DFT results

Crystal & Space group & System & Theory & Remark & Result \\
\hline
α-quartz O$_2$Si & P3$_2$21 & nearest-neighbor Al$_{\mathrm{Si}}$–v$_{\mathrm{O}}$ pair, lowest formation energy configuration for each q & DD-r2SCAN & not checked against measurements & min eig(P$_{ij}$), elastic dipole tensor, q = +1, E$_F$ − E$_{VBM}$ = 0 (positive for expansion) -4.4 eV; middle of the three eigenvalues of the elastic dipole P, charge state q = +1, Fermi level pinned at the VBM, P > 0 for expansion 2.0 eV; largest principal value of the elastic dipole tensor in charge state +1 with the Fermi level at the VBM (positive for lattice expansion) 6.0 eV \\
gaseous SiH2(NEt2) & - & name: (diethylamido)dihydridosilicon & ωB97M-V//ωB97X-D3(BJ) & - & Si 3p weight in the hole orbital created by vertical ionization 51 %; N 2p weight in the hole orbital created by vertical ionization 22 %; Si 3s weight in the hole orbital created by vertical ionization 11 %; H 1s weight in the hole orbital created by vertical ionization 10 %; root-mean-square (RMS) radius of the orbital from which the electron is removed in vertical ionization 1.9 Å \\
zincblende Si$_{0.5}$Ge$_{0.5}$ & - & nearest-neighbor B$_{\mathrm{Ge}}$–v$_{\mathrm{Si}}$ pair, an ordered alloy, charge 0, spin 1/2, about Cs symmetry, nucleus: Si with 4 Ge at 2.40 to 2.41 Å, 2.4 Å from the atom with the most spin, mean of 2 alike & PBEsol on HSE06 geometries & the isotropic part lacks core polarization & Fermi-contact hyperfine coupling a for silicon-29 -8.25 MHz; b(²⁹Si) (A∥ = a + 2b) -3.58 MHz \\
gaseous ReCp(CO)2(PF3) & - & - & ωB97M-V//PBE0-D3(BJ) & - & ground-state spin multiplicity 1 \\